Simulation summary

crystal	symmetry	system	theory	result
Lu4Ga2O9	P21/c	-	HSE	net magnetic moment 0.00 μB/atom
Lu2Pt2O7	Fd-3m	temperature: 300	r²SCAN	lattice thermal conductivity along c at 300 K by the Boltzmann equation in r2SCAN 14.99 W/(m K)
ordered In₀.₇₅Al₀.₂₅Se	P3m1	-	r²SCAN	volume 29.5 Å³/atom
KO₆Sb₂Ta	Pa3̄	gap: HSE06	Meep, on r²SCAN with the gap of HSE06	mask's difference in best focus between two pitches 8.5 nm; contrast of the mask's dense lines 99.9 %